TlYTe2 (R3m) / HSE06 / computed Eg^dir 2.24 eV
orthorhombic MgBr₂ (Ibam, No. 72) / HSE06 / computed Eg^dir 5.35 eV; vs measured: MgBr2 (P-3m1): band gap 8.2 eV